compound  space group  case  functional  result
TiZrHf<sub>2</sub>N<sub>4</sub>  Pmmm  -  r²SCAN  DOS within ~0.2 eV of E<sub>F</sub> 0.355 states/eV per atom
InV<sub>2</sub>  I4/mmm  in the V<sub>2</sub>Al lattice  r²SCAN  DOS within ~0.2 eV of E<sub>F</sub> 0.641 states/eV per atom; avg. Fermi velocity v<sub>F</sub> 3.705 10⁵ m/s